## monoclinic ZrHfCN (Cm)
PW91 results
remark: doubtful: it includes the strain energy of another functional's geometry
total energy minus that of the P2/m configuration in which 25% of pairs are unlike: -0.005 meV/atom